Q: What does GGA-PBEsol give for Ga2Al3PBi4 (R3m) (on the lattice of Ga2Al3PSb4)?
A: The minimum optical phonon frequency ω_min at the Γ point (imaginary modes negative) is 19.01 cm⁻¹.

Q: What does PET-OMAD-S (machine-learned potential) give for BKS4Si (I-4, #82)?
A: The minimum optical phonon frequency ω_min at the Γ point (imaginary modes negative) is 66.78 cm⁻¹, the lattice thermal conductivity at 300 K, averaged over x, y and z is 2.094 W m⁻¹ K⁻¹, the lattice contribution to the thermal conductivity normal to the c axis at 300 K is 2.433 W m⁻¹ K⁻¹, the phonon thermal conductivity along the c-axis at 300 K is 1.415 W m⁻¹ K⁻¹ and the isotopically pure lattice thermal conductivity κ_pure at 300 K, averaged over x, y and z is 2.099 W m⁻¹ K⁻¹.

Q: What does r²SCAN give for AlCu3Ni2 (P3m1, #156)?
A: The minimum optical phonon frequency ω_min at the Γ point (imaginary modes negative) is 69.66 cm⁻¹.

Q: What does MACE-MPA-0 (machine-learned potential) give for Ag2Al2La (I4/mmm, #139) (+1% strain applied along the [110] axis)?
A: The minimum optical phonon frequency ω_min at the Γ point (imaginary modes negative) is 60.49 cm⁻¹.